DFT results

We ran r2SCAN+rVV10 on the reaction O-[C3H9Si]* + Ta(NtBu)(NMe2)3 → O-Ta(NtBu)(NMe2)2* + [C3H9Si]NMe2 (Ta(NtBu)(NMe2)3 = (tert-butylimido)tris(dimethylamido)tantalum) at a full inhibitor layer of (dimethylamino)trimethylsilane (bound by SiMe3(NMe2) + H* → SiC3H9* + C2H7N; 2.8 per nm²) on non-crystalline SiO2 with 4.1 surface OH groups per square nanometer (in-plane cell area 1.45 nm²) (remark: not checked against measurements; one patch of a glass that a learned potential made; the slab has a lower form) and found that its energy change of reaction from isolated reactants to adsorbed products is 0.50 eV and its reaction energy from the separated reactants to the separated products is -0.11 eV.